Calculated properties

compound	space group	theory	result
(110)-oriented cubic ordered In0.125Al0.875As surface	F-43m	r²SCAN	specific surface energy 0.81 J m-2
ferroelectric LiNbO3	R3c	HSE	magnetic moment per atom 0.00 μB/atom